Relaxed structures from a DFT study of CH2CCH2 adsorbed on Si-terminated IrSi(011) (axes b < a < c) precovered with 15.3 Si per nm²

They can include metastable forms and reference structures, such as a clean host or a free molecule. Learned potentials proposed many of the starting structures, and made any amorphous part.

A slab (C3H4Ir48Si72), relaxed in rev-vdW-DF2 with the first 48 atoms held:
127
Lattice="13.176 0 0 -5.5698 11.9409 0 0 0 27.5" pbc="T T F"
Si 6.923 2.416 6
Si -0.296 2.818 6
Si 2.237 5.401 6
Si 8.194 5.803 6
Si -2.449 8.386 6
Si 3.507 8.788 6
Si 6.04 11.371 6
Si -1.179 11.774 6
Ir 0.398 0.6 6.788
Ir 4.62 2.107 6.788
Ir 8.888 3.585 6.788
Ir -0.066 5.092 6.788
Ir 4.201 6.571 6.788
Ir 8.423 8.078 6.788
Ir -0.485 9.556 6.788
Ir 3.737 11.063 6.788
Ir 6.696 0.194 7.05
Ir 10.963 1.672 7.05
Ir 2.009 3.179 7.05
Ir 6.277 4.657 7.05
Ir -2.677 6.164 7.05
Ir 1.59 7.643 7.05
Ir 5.812 9.15 7.05
Ir -3.096 10.628 7.05
Si 2.703 0.961 7.837
Si 8.66 1.364 7.837
Si 11.193 3.947 7.837
Si 3.973 4.349 7.837
Si 6.506 6.932 7.837
Si -0.713 7.334 7.837
Si 1.82 9.917 7.837
Si 7.777 10.319 7.837
Si 12.434 0.724 8.916
Si 5.215 1.126 8.916
Si 7.747 3.709 8.916
Si 0.528 4.111 8.916
Si 3.061 6.694 8.916
Si 9.018 7.096 8.916
Si -1.625 9.68 8.916
Si 4.331 10.082 8.916
Ir 10.131 0.415 9.704
Ir 1.222 1.894 9.704
Ir 5.444 3.401 9.704
Ir 9.712 4.879 9.704
Ir 0.758 6.386 9.704
Ir 5.025 7.864 9.704
Ir -3.929 9.371 9.704
Ir 0.339 10.849 9.704
Ir -1.375 2.986 9.909
Ir 6.653 10.46 9.948
Ir 3.329 0.028 10.027
Ir 7.525 1.504 10.01
Ir 2.819 4.479 9.965
Ir 7.095 5.958 10.018
Ir -1.829 7.492 9.993
Ir 2.421 8.944 9.971
Si 3.495 2.316 10.747
Si 9.506 2.663 10.656
Si -1.15 5.243 10.744
Si 7.329 8.25 10.689
Si 0.173 8.604 10.739
Si -4.528 11.611 10.679
Si 4.809 5.604 10.758
Si 2.607 11.219 10.776
Si 0.14 2.124 11.776
Si 8.512 4.987 11.801
Si 3.858 7.973 11.811
Si 5.149 11.332 11.779
Si 6.029 2.451 11.87
Si 1.347 5.492 11.851
Si -3.371 8.387 11.853
Si -0.795 11.008 11.861
Ir 11.015 1.686 12.423
Ir -2.688 6.167 12.548
Ir 5.848 9.159 12.504
Ir -3.109 10.622 12.646
Ir 6.735 0.22 12.727
Ir 7.445 11.707 12.709
Ir 4.059 1.261 12.831
Ir 8.355 2.678 12.795
Ir 2.02 3.303 12.82
Ir 3.654 5.776 12.823
Ir 7.85 7.178 12.794
Ir 1.635 7.74 12.77
Ir -1.075 8.707 12.78
Ir 6.282 4.694 12.886
Ir 3.265 10.225 12.918
Ir -0.6 4.335 12.975
Si 10.322 3.864 13.414
Si 9.18 0.534 13.586
Si 1.716 0.969 13.566
Si 8.078 9.524 13.583
Si 0.861 9.961 13.619
Si 4.351 3.533 13.665
Si -0.423 6.595 13.679
Si 5.573 6.985 13.651
Si 12.069 1.162 14.566
Si 4.987 9.398 14.73
Si 0.459 3.083 14.804
Si 7.907 4.121 14.761
Si 9.596 5.861 14.809
Si 1.862 6.699 14.989
Si -2.841 10.203 15.024
Si 2.415 4.377 15.092
Si 2.649 8.906 15.088
Si 6.658 0.371 15.173
Si 4.678 1.556 15.255
Si 7.887 7.464 15.313
Si -0.946 8.856 15.329
Si 5.863 5.029 15.401
Si 8.501 1.858 15.483
Si 2.698 0.485 15.628
Si -1.602 4.532 15.565
Si 6.325 11.025 15.877
Si -0.289 6.653 16.131
Si 5.668 7.263 16.142
Si 8.304 9.616 16.051
Si 10.775 2.293 16.222
Si 0.911 10.137 16.171
Si 4.274 3.61 16.339
C 5.468 11.717 17.443
C 11.253 1.235 17.768
H 4.388 9.916 17.846
H 12.323 1.459 17.934
C 4.566 10.965 18.099
H 10.698 1.534 18.672
H 3.972 11.37 18.927

A slab (C3H4Ir48Si72), relaxed in rev-vdW-DF2 with the first 48 atoms held:
127
Lattice="13.176 0 0 -5.5698 11.9409 0 0 0 27.5" pbc="T T F"
Si 6.923 2.416 6
Si -0.296 2.818 6
Si 2.237 5.401 6
Si 8.194 5.803 6
Si -2.449 8.386 6
Si 3.507 8.788 6
Si 6.04 11.371 6
Si -1.179 11.774 6
Ir 0.398 0.6 6.788
Ir 4.62 2.107 6.788
Ir 8.888 3.585 6.788
Ir -0.066 5.092 6.788
Ir 4.201 6.571 6.788
Ir 8.423 8.078 6.788
Ir -0.485 9.556 6.788
Ir 3.737 11.063 6.788
Ir 6.696 0.194 7.05
Ir 10.963 1.672 7.05
Ir 2.009 3.179 7.05
Ir 6.277 4.657 7.05
Ir -2.677 6.164 7.05
Ir 1.59 7.643 7.05
Ir 5.812 9.15 7.05
Ir -3.096 10.628 7.05
Si 2.703 0.961 7.837
Si 8.66 1.364 7.837
Si 11.193 3.947 7.837
Si 3.973 4.349 7.837
Si 6.506 6.932 7.837
Si -0.713 7.334 7.837
Si 1.82 9.917 7.837
Si 7.777 10.319 7.837
Si 12.434 0.724 8.916
Si 5.215 1.126 8.916
Si 7.747 3.709 8.916
Si 0.528 4.111 8.916
Si 3.061 6.694 8.916
Si 9.018 7.096 8.916
Si -1.625 9.68 8.916
Si 4.331 10.082 8.916
Ir 10.131 0.415 9.704
Ir 1.222 1.894 9.704
Ir 5.444 3.401 9.704
Ir 9.712 4.879 9.704
Ir 0.758 6.386 9.704
Ir 5.025 7.864 9.704
Ir -3.929 9.371 9.704
Ir 0.339 10.849 9.704
Ir -1.376 2.974 9.905
Ir 2.832 4.494 9.947
Ir 3.318 0.011 10.01
Ir 7.525 1.514 9.975
Ir -1.838 7.465 10.009
Ir 2.452 8.963 9.96
Ir 6.654 10.468 10.026
Ir 7.103 5.974 10.051
Si 9.509 2.671 10.643
Si 3.496 2.315 10.665
Si 0.165 8.615 10.669
Si 2.617 11.234 10.697
Si -4.546 11.622 10.749
Si -1.145 5.211 10.793
Si 4.803 5.621 10.779
Si 7.282 8.272 10.752
Si 0.079 2.035 11.812
Si 6.009 2.483 11.844
Si 8.538 4.995 11.809
Si 1.355 5.425 11.816
Si 3.969 7.992 11.847
Si -3.357 8.341 11.842
Si -0.828 10.946 11.827
Si 5.157 11.298 11.832
Ir 10.913 1.707 12.415
Ir 1.607 7.69 12.542
Ir 6.699 0.188 12.599
Ir 2.04 3.211 12.627
Ir -2.647 6.112 12.642
Ir 4.092 1.224 12.696
Ir 8.256 2.689 12.724
Ir -1.089 8.66 12.718
Ir -3.109 10.64 12.651
Ir 7.892 7.169 12.809
Ir 5.855 9.189 12.803
Ir 3.202 10.159 12.805
Ir 6.273 4.725 12.897
Ir 3.651 5.785 12.906
Ir 7.412 11.75 12.906
Ir -0.524 4.309 13.086
Si 9.006 0.477 13.448
Si 10.347 3.802 13.452
Si 0.879 9.9 13.518
Si 1.855 0.927 13.581
Si 4.342 3.506 13.608
Si -0.317 6.616 13.646
Si 8.219 9.471 13.649
Si 5.616 6.949 13.725
Si 0.948 3.385 14.718
Si 7.985 4.096 14.742
Si 2.066 7.034 14.832
Si 10.371 1.856 14.9
Si 6.492 0.392 14.993
Si 12.423 0.892 15.038
Si 9.801 5.728 14.95
Si -2.74 10.371 15.045
Si 5.157 9.06 15.145
Si 2.842 9.223 15.149
Si 4.484 1.549 15.18
Si 2.727 4.771 15.167
Si -0.848 8.968 15.239
Si 8.138 7.351 15.284
Si 5.978 4.977 15.399
Si -1.219 4.732 15.545
Si 6.873 10.58 15.519
Si 8.166 1.919 15.676
Si 2.468 0.633 15.815
C 0.218 2.233 16.062
Si -0.042 6.825 16.061
Si 0.956 10.264 16.155
Si 6.006 7.124 16.332
Si 8.737 9.361 16.28
Si 4.381 3.618 16.373
C -0.723 3.255 16.782
C 1.25 1.541 16.991
H 11.561 2.786 17.237
H 1.806 2.288 17.588
H -0.156 3.737 17.598
H 0.754 0.853 17.697

A slab (C3H4Ir48Si72), relaxed in rev-vdW-DF2 with the first 48 atoms held:
127
Lattice="13.176 0 0 -5.5698 11.9409 0 0 0 27.5" pbc="T T F"
Si 6.923 2.416 6
Si -0.296 2.818 6
Si 2.237 5.401 6
Si 8.194 5.803 6
Si -2.449 8.386 6
Si 3.507 8.788 6
Si 6.04 11.371 6
Si -1.179 11.774 6
Ir 0.398 0.6 6.788
Ir 4.62 2.107 6.788
Ir 8.888 3.585 6.788
Ir -0.066 5.092 6.788
Ir 4.201 6.571 6.788
Ir 8.423 8.078 6.788
Ir -0.485 9.556 6.788
Ir 3.737 11.063 6.788
Ir 6.696 0.194 7.05
Ir 10.963 1.672 7.05
Ir 2.009 3.179 7.05
Ir 6.277 4.657 7.05
Ir -2.677 6.164 7.05
Ir 1.59 7.643 7.05
Ir 5.812 9.15 7.05
Ir -3.096 10.628 7.05
Si 2.703 0.961 7.837
Si 8.66 1.364 7.837
Si 11.193 3.947 7.837
Si 3.973 4.349 7.837
Si 6.506 6.932 7.837
Si -0.713 7.334 7.837
Si 1.82 9.917 7.837
Si 7.777 10.319 7.837
Si 12.434 0.724 8.916
Si 5.215 1.126 8.916
Si 7.747 3.709 8.916
Si 0.528 4.111 8.916
Si 3.061 6.694 8.916
Si 9.018 7.096 8.916
Si -1.625 9.68 8.916
Si 4.331 10.082 8.916
Ir 10.131 0.415 9.704
Ir 1.222 1.894 9.704
Ir 5.444 3.401 9.704
Ir 9.712 4.879 9.704
Ir 0.758 6.386 9.704
Ir 5.025 7.864 9.704
Ir -3.929 9.371 9.704
Ir 0.339 10.849 9.704
Ir 2.826 4.486 9.913
Ir 6.65 10.469 9.943
Ir 3.313 0.009 10.004
Ir 7.529 1.501 9.999
Ir -1.365 2.984 9.952
Ir 7.094 5.946 10.024
Ir -1.836 7.507 9.994
Ir 2.423 8.937 9.967
Si -1.187 5.3 10.631
Si 3.496 2.31 10.71
Si 9.519 2.636 10.685
Si 7.311 8.26 10.667
Si 0.18 8.601 10.729
Si 4.795 5.604 10.76
Si 2.627 11.211 10.775
Si -4.567 11.601 10.766
Si 0.121 1.963 11.808
Si 8.492 4.931 11.807
Si 1.355 5.463 11.82
Si 3.853 7.962 11.815
Si -3.377 8.345 11.845
Si -0.814 10.954 11.84
Si 5.162 11.341 11.811
Si 6.037 2.428 11.867
Ir -2.702 6.109 12.536
Ir 5.843 9.136 12.502
Ir 10.974 1.65 12.562
Ir 2.074 3.233 12.609
Ir -0.59 4.152 12.614
Ir -3.133 10.618 12.604
Ir 6.721 0.182 12.689
Ir 7.834 7.135 12.726
Ir -1.097 8.663 12.749
Ir 4.074 1.185 12.753
Ir 8.337 2.666 12.801
Ir 3.639 5.765 12.832
Ir 1.606 7.7 12.78
Ir 6.251 4.667 12.888
Ir 3.26 10.195 12.92
Ir 7.411 11.706 12.998
Si 10.362 3.848 13.477
Si 9.129 0.505 13.623
Si 1.803 0.997 13.599
Si 4.318 3.454 13.612
Si -0.493 6.452 13.578
Si 5.567 6.967 13.643
Si 8.152 9.438 13.603
Si 0.85 9.929 13.598
Si 12.204 1.521 14.657
Si 7.849 4.086 14.759
Si 4.973 9.344 14.754
Si -0.036 3.683 14.909
Si 2.242 4.314 14.877
Si 9.654 5.74 14.862
Si 1.821 6.697 15.003
Si -2.905 10.315 15.011
Si 6.415 0.392 15.107
Si 2.625 8.909 15.102
Si 7.929 7.32 15.204
Si 4.3 1.423 15.285
Si -0.977 8.997 15.257
Si 6.773 10.816 15.339
Si 5.765 4.963 15.382
Si 8.306 1.818 15.463
Si 2.192 0.516 15.821
Si -0.416 6.733 15.982
Si 5.727 7.209 16.13
Si 0.876 10.182 16.148
Si 4.064 3.576 16.213
Si -1.802 4.7 16.208
Si 8.472 9.338 16.157
Si 10.509 2.411 16.347
C 12.441 0.5 16.354
C 0.665 0.776 16.983
C 11.298 0.906 17.306
H 0.696 1.825 17.339
H 10.517 0.132 17.398
H 0.779 0.132 17.876
H 11.657 1.141 18.32

A slab (C3H4Ir48Si72), relaxed in rev-vdW-DF2 with the first 48 atoms held:
127
Lattice="13.176 0 0 -5.5698 11.9409 0 0 0 27.5" pbc="T T F"
Si 6.923 2.416 6
Si -0.296 2.818 6
Si 2.237 5.401 6
Si 8.194 5.803 6
Si -2.449 8.386 6
Si 3.507 8.788 6
Si 6.04 11.371 6
Si -1.179 11.774 6
Ir 0.398 0.6 6.788
Ir 4.62 2.107 6.788
Ir 8.888 3.585 6.788
Ir -0.066 5.092 6.788
Ir 4.201 6.571 6.788
Ir 8.423 8.078 6.788
Ir -0.485 9.556 6.788
Ir 3.737 11.063 6.788
Ir 6.696 0.194 7.05
Ir 10.963 1.672 7.05
Ir 2.009 3.179 7.05
Ir 6.277 4.657 7.05
Ir -2.677 6.164 7.05
Ir 1.59 7.643 7.05
Ir 5.812 9.15 7.05
Ir -3.096 10.628 7.05
Si 2.703 0.961 7.837
Si 8.66 1.364 7.837
Si 11.193 3.947 7.837
Si 3.973 4.349 7.837
Si 6.506 6.932 7.837
Si -0.713 7.334 7.837
Si 1.82 9.917 7.837
Si 7.777 10.319 7.837
Si 12.434 0.724 8.916
Si 5.215 1.126 8.916
Si 7.747 3.709 8.916
Si 0.528 4.111 8.916
Si 3.061 6.694 8.916
Si 9.018 7.096 8.916
Si -1.625 9.68 8.916
Si 4.331 10.082 8.916
Ir 10.131 0.415 9.704
Ir 1.222 1.894 9.704
Ir 5.444 3.401 9.704
Ir 9.712 4.879 9.704
Ir 0.758 6.386 9.704
Ir 5.025 7.864 9.704
Ir -3.929 9.371 9.704
Ir 0.339 10.849 9.704
Ir 2.831 4.492 9.933
Ir 2.449 8.959 9.946
Ir 3.314 0.006 9.996
Ir 7.532 1.517 9.991
Ir 11.79 2.961 9.959
Ir 7.111 5.98 10.008
Ir -1.837 7.469 9.998
Ir 6.634 10.462 9.968
Si 3.493 2.306 10.665
Si 9.537 2.63 10.715
Si 4.793 5.631 10.745
Si 7.27 8.277 10.724
Si 0.167 8.615 10.664
Si 2.628 11.24 10.692
Si -4.553 11.601 10.72
Si -1.161 5.215 10.798
Si 0.038 1.995 11.828
Si 6.02 2.396 11.831
Si 8.533 4.966 11.807
Si 1.319 5.405 11.827
Si 3.945 7.968 11.844
Si -3.358 8.351 11.829
Si -0.828 10.951 11.823
Si 5.156 11.379 11.844
Ir 1.603 7.683 12.522
Ir 6.693 0.178 12.58
Ir 1.995 3.177 12.557
Ir 6.243 4.671 12.638
Ir -2.663 6.142 12.612
Ir -3.092 10.616 12.625
Ir 4.05 1.213 12.714
Ir -1.085 8.66 12.717
Ir 5.842 9.168 12.729
Ir 3.201 10.151 12.747
Ir 11.018 1.697 12.8
Ir 8.294 2.675 12.753
Ir 7.874 7.149 12.753
Ir 7.43 11.663 12.796
Ir 3.614 5.738 12.871
Ir -0.548 4.334 13.143
Si 10.272 3.884 13.42
Si 1.777 0.893 13.548
Si 0.894 9.903 13.517
Si 9.049 0.444 13.562
Si 4.355 3.492 13.565
Si 8.195 9.463 13.597
Si -0.286 6.638 13.663
Si 5.603 6.886 13.651
Si 0.967 3.296 14.678
Si 2.104 7.004 14.821
Si 6.307 0.332 14.963
Si 6.414 4.672 15.045
Si 9.938 5.821 14.966
Si -2.83 10.38 15.042
Si 5.224 9.066 15.095
Si 2.875 9.195 15.076
Si 6.692 10.925 15.147
Si 11.602 1.446 15.199
Si 4.327 1.512 15.225
Si 8.586 3.625 15.211
Si 2.783 4.721 15.156
Si 8.117 7.37 15.239
Si -0.905 8.972 15.206
Si -1.093 4.954 15.569
Si 8.348 1.111 15.653
Si 2.268 0.631 15.8
C 0.032 2.337 16.036
Si 5.971 6.87 16.118
Si 0.029 6.96 16.109
Si 8.46 9.52 16.128
Si 0.931 10.197 16.102
Si 4.624 3.63 16.194
C -0.474 3.584 16.816
C 0.925 1.423 16.925
Si 9.828 2.324 16.883
H 0.369 4.045 17.366
H 0.342 0.655 17.462
H -1.249 3.345 17.567
H 1.429 2.035 17.694

A slab (C3H4Ir48Si72), relaxed in rev-vdW-DF2 with the first 48 atoms held:
127
Lattice="13.176 0 0 -5.5698 11.9409 0 0 0 27.5" pbc="T T F"
Si 6.923 2.416 6
Si -0.296 2.818 6
Si 2.237 5.401 6
Si 8.194 5.803 6
Si -2.449 8.386 6
Si 3.507 8.788 6
Si 6.04 11.371 6
Si -1.179 11.774 6
Ir 0.398 0.6 6.788
Ir 4.62 2.107 6.788
Ir 8.888 3.585 6.788
Ir -0.066 5.092 6.788
Ir 4.201 6.571 6.788
Ir 8.423 8.078 6.788
Ir -0.485 9.556 6.788
Ir 3.737 11.063 6.788
Ir 6.696 0.194 7.05
Ir 10.963 1.672 7.05
Ir 2.009 3.179 7.05
Ir 6.277 4.657 7.05
Ir -2.677 6.164 7.05
Ir 1.59 7.643 7.05
Ir 5.812 9.15 7.05
Ir -3.096 10.628 7.05
Si 2.703 0.961 7.837
Si 8.66 1.364 7.837
Si 11.193 3.947 7.837
Si 3.973 4.349 7.837
Si 6.506 6.932 7.837
Si -0.713 7.334 7.837
Si 1.82 9.917 7.837
Si 7.777 10.319 7.837
Si 12.434 0.724 8.916
Si 5.215 1.126 8.916
Si 7.747 3.709 8.916
Si 0.528 4.111 8.916
Si 3.061 6.694 8.916
Si 9.018 7.096 8.916
Si -1.625 9.68 8.916
Si 4.331 10.082 8.916
Ir 10.131 0.415 9.704
Ir 1.222 1.894 9.704
Ir 5.444 3.401 9.704
Ir 9.712 4.879 9.704
Ir 0.758 6.386 9.704
Ir 5.025 7.864 9.704
Ir -3.929 9.371 9.704
Ir 0.339 10.849 9.704
Ir 2.828 4.491 9.924
Ir 6.642 10.449 9.939
Ir 3.31 0.006 10.002
Ir 7.529 1.506 9.999
Ir -1.359 3.002 9.96
Ir 7.105 5.961 10.033
Ir -1.842 7.488 10.007
Ir 2.433 8.944 9.961
Si 3.486 2.314 10.692
Si 9.514 2.663 10.673
Si -1.188 5.288 10.698
Si 7.301 8.261 10.712
Si 0.182 8.598 10.712
Si 2.616 11.215 10.748
Si -4.572 11.602 10.748
Si 4.805 5.619 10.751
Si 0.14 1.996 11.821
Si 8.525 4.95 11.827
Si 1.348 5.439 11.827
Si 3.909 7.995 11.822
Si -0.827 10.935 11.817
Si 5.167 11.321 11.786
Si 6.03 2.453 11.855
Si -3.355 8.314 11.852
Ir 10.961 1.64 12.46
Ir 2.084 3.239 12.635
Ir 5.873 9.198 12.622
Ir -3.128 10.616 12.588
Ir 6.682 0.169 12.651
Ir 4.08 1.191 12.707
Ir -0.6 4.135 12.727
Ir -2.696 6.083 12.673
Ir 1.621 7.695 12.709
Ir -1.091 8.652 12.731
Ir 8.303 2.676 12.776
Ir 3.651 5.786 12.826
Ir 7.862 7.163 12.779
Ir 6.251 4.699 12.87
Ir 3.242 10.201 12.861
Ir 7.465 11.751 12.913
Si 9.114 0.507 13.522
Si 4.322 3.474 13.608
Si 10.367 3.716 13.627
Si -0.43 6.466 13.605
Si 8.187 9.474 13.625
Si 0.862 9.91 13.558
Si 1.833 1.012 13.69
Si 5.586 6.976 13.651
Si 12.059 1.321 14.643
Si 7.829 4.159 14.752
Si 2.169 4.213 14.91
Si 9.656 5.814 14.946
Si 1.951 6.669 14.909
Si 4.985 9.223 14.877
Si -0.134 3.591 15.047
Si -2.858 10.439 15.015
Si 6.46 0.353 15.077
Si 2.64 8.919 15.059
Si 4.408 1.438 15.207
Si -0.961 9.048 15.217
Si 6.686 10.846 15.242
Si 8.203 1.868 15.335
Si 7.982 7.435 15.293
Si 5.729 4.994 15.364
Si 10.402 2.42 15.882
Si 2.361 0.635 15.978
Si -0.19 6.925 15.991
Si 0.916 10.18 16.149
Si 4.078 3.56 16.191
Si 5.776 7.222 16.167
Si 8.469 9.537 16.163
Si -1.594 5.121 16.295
C 10.785 2.866 17.718
H 11.756 2.377 17.925
C 10.916 4.362 17.88
H 10.033 2.432 18.399
C 10.447 5.05 18.931
H -2.637 6.137 18.996
H 9.952 4.55 19.77

A slab (Ir48Si72), relaxed in rev-vdW-DF2 with the first 48 atoms held:
120
Lattice="13.176 0 0 -5.5698 11.9409 0 0 0 27.5" pbc="T T F"
Si 6.923 2.416 6
Si -0.296 2.818 6
Si 2.237 5.401 6
Si 8.194 5.803 6
Si -2.449 8.386 6
Si 3.507 8.788 6
Si 6.04 11.371 6
Si -1.179 11.774 6
Ir 0.398 0.6 6.788
Ir 4.62 2.107 6.788
Ir 8.888 3.585 6.788
Ir -0.066 5.092 6.788
Ir 4.201 6.571 6.788
Ir 8.423 8.078 6.788
Ir -0.485 9.556 6.788
Ir 3.737 11.063 6.788
Ir 6.696 0.194 7.05
Ir 10.963 1.672 7.05
Ir 2.009 3.179 7.05
Ir 6.277 4.657 7.05
Ir -2.677 6.164 7.05
Ir 1.59 7.643 7.05
Ir 5.812 9.15 7.05
Ir -3.096 10.628 7.05
Si 2.703 0.961 7.837
Si 8.66 1.364 7.837
Si 11.193 3.947 7.837
Si 3.973 4.349 7.837
Si 6.506 6.932 7.837
Si -0.713 7.334 7.837
Si 1.82 9.917 7.837
Si 7.777 10.319 7.837
Si 12.434 0.724 8.916
Si 5.215 1.126 8.916
Si 7.747 3.709 8.916
Si 0.528 4.111 8.916
Si 3.061 6.694 8.916
Si 9.018 7.096 8.916
Si -1.625 9.68 8.916
Si 4.331 10.082 8.916
Ir 10.131 0.415 9.704
Ir 1.222 1.894 9.704
Ir 5.444 3.401 9.704
Ir 9.712 4.879 9.704
Ir 0.758 6.386 9.704
Ir 5.025 7.864 9.704
Ir -3.929 9.371 9.704
Ir 0.339 10.849 9.704
Ir -1.365 2.994 9.915
Ir 3.323 0.027 10.014
Ir 7.526 1.504 10.003
Ir 2.821 4.487 9.96
Ir 7.104 5.972 10.038
Ir -1.829 7.48 10
Ir 2.433 8.952 9.968
Ir 6.649 10.458 9.955
Si 9.516 2.669 10.646
Si 3.47 2.323 10.718
Si 7.305 8.263 10.724
Si 0.185 8.601 10.725
Si -4.552 11.62 10.721
Si -1.153 5.239 10.762
Si 4.805 5.623 10.761
Si 2.614 11.22 10.773
Si 0.165 2.084 11.81
Si 8.531 4.98 11.813
Si 1.379 5.509 11.847
Si 3.918 8.013 11.826
Si -3.343 8.34 11.839
Si -0.791 10.998 11.832
Si 5.167 11.333 11.791
Si 6.021 2.478 11.855
Ir 11.021 1.692 12.402
Ir -2.686 6.13 12.604
Ir 5.869 9.197 12.617
Ir -3.101 10.635 12.572
Ir 6.706 0.235 12.705
Ir 8.305 2.682 12.731
Ir 1.658 7.768 12.744
Ir 4.061 1.255 12.757
Ir 2.024 3.317 12.805
Ir 3.663 5.802 12.841
Ir 7.875 7.191 12.819
Ir -1.073 8.705 12.757
Ir 7.468 11.724 12.845
Ir 6.27 4.719 12.873
Ir 3.266 10.257 12.905
Ir -0.585 4.354 13.023
Si 10.334 3.731 13.536
Si 9.163 0.566 13.572
Si 8.201 9.501 13.619
Si 0.871 9.978 13.594
Si 1.818 0.942 13.687
Si 4.348 3.524 13.658
Si -0.361 6.631 13.672
Si 5.589 6.994 13.668
Si 12.051 1.292 14.609
Si 7.878 4.144 14.725
Si 0.532 3.085 14.802
Si 9.544 5.897 14.824
Si 4.993 9.259 14.872
Si 1.916 6.784 14.98
Si -2.81 10.406 14.991
Si 6.524 0.433 15.133
Si 2.433 4.445 15.078
Si 2.648 9.003 15.108
Si 4.469 1.506 15.239
Si 6.684 10.888 15.226
Si -0.95 8.985 15.275
Si 8.381 1.894 15.419
Si 5.844 5.029 15.394
Si 7.941 7.521 15.354
Si -1.45 4.946 15.476
Si 10.617 2.806 15.844
Si 2.451 0.596 15.969
Si -0.185 6.866 16.17
Si 5.744 7.257 16.201
Si 8.48 9.625 16.172
Si 0.895 10.222 16.169
Si 4.255 3.603 16.311
